Within HSE, a sheet of MnCoTe2 [P-4m2] (3 layers) (remark: doubtful) is found to have a work function of 5.13 eV.

The (11-20) surface of PtPd3 [P-6m2] (4.1 Å film) was studied in GGA-PBEsol, where its work function equals 5.01 eV.

The (100) surface plane of MgAgZn<sub>2</sub> [I-4m2, #119] (8.2 Å film) was studied in HISS, where its work function equals 3.94 eV.

The (100) surface of ZrIrP [Pnma] (16.2 Å film) was studied in vdW-DF-cx, where its work function equals 4.63 eV.

As measured, TaB2 (P6/mmm) has a work function of 4.09 eV (298 K). The (10-11) surface of AlB2-type TaB2 [P6/mmm] (16.6 Å film) was studied in v2-sregTM, where its work function equals 4.46 eV.

The (110) surface plane of Co<sub>4</sub>Ga<sub>3</sub>Ge [P4/mmm, #123] (4.0 Å film) was studied in r²SCAN (remark: doubtful), where its work function equals 4.50 eV.

Within GGA-PBEsol, the (001) surface plane of CaNi<sub>4</sub>Si<sub>6</sub> [I-42m, #121] (12.6 Å film) is found to have a work function of 4.39 eV.

Within r²SCAN, the (101) surface plane of V<sub>5</sub>W<sub>4</sub>Ru [P4/mmm, #123] (8.9 Å film) is found to have a work function of 3.84 eV.

The (0001) surface plane of CaIrO<sub>3</sub> [R-3, #148] (9.7 Å film) was studied in optB88-vdW, where its work function equals 4.98 eV.

Within rev-vdW-DF2, a 2D form of brucite-type H<sub>2</sub>CoO<sub>2</sub> (3 layers) is found to have a work function of 2.25 eV.

The (100) surface plane of ScFeSi [P4/nmm, #129] (5.8 Å film) was studied in GGA-PBEsol, where its work function equals 4.12 eV.

Within optB88-vdW, the (11-20) surface of HfTiN2 [P63/mmc] (4.6 Å film) is found to have a work function of 3.53 eV.

The (110) surface plane of Cu<sub>2</sub>STe [I-42d, #122] (7.7 Å film) was studied in r²SCAN, where its work function equals 5.42 eV.

Within WC, the (110) surface of MnFe3PtNi3 [P4mm] (7.3 Å film) is found to have a work function of 4.44 eV.

The (100) surface of HfZr5C4 [C2/m] (20.8 Å film) was studied in HSE, where its work function equals 2.89 eV.

Within MS0, antimony replacing tantalum (next to 13 Ta and 1 Te) in a sheet of Ta<sub>5</sub>Te<sub>2</sub> (1 in 20) (remark: doubtful) is found to have a work function of 4.11 eV.

Within optB86b-vdW, the (100) surface plane of NbWMo<sub>2</sub> [Immm, #71] (9.5 Å film) is found to have a work function of 4.26 eV.

Within WC, the (110) surface plane of Nb<sub>2</sub>VMo [F-43m, #216] (4.5 Å film) is found to have a work function of 4.03 eV.

The (010) surface plane of TiRu<sub>6</sub>Si<sub>5</sub> [Cmmm, #65] (12.4 Å film) was studied in GGA-PBEsol, where its work function equals 5.00 eV.

Within r²SCAN, the (001) surface plane of VMo<sub>11</sub> [Immm, #71] (19.8 Å film) is found to have a work function of 4.56 eV.

Within HISS, the (101) surface of AuIn8 [I4/mmm] (8.2 Å film) is found to have a work function of 4.03 eV.

The (100) surface plane of SrHfPt [P4/nmm, #129] (11.7 Å film) was studied in MS0, where its work function equals 3.07 eV.

Within HSE, a (001) thin film of VCuAl (about 8 Å thick) (remark: doubtful) is found to have a work function of 4.47 eV.

Tin replacing bismuth (next to 2 S and 4 Te) in a sheet of Bi<sub>2</sub>Sb<sub>4</sub>S<sub>4</sub>Te<sub>5</sub> (1 in 4) was studied in r²SCAN (remark: doubtful), where its work function equals 5.08 eV.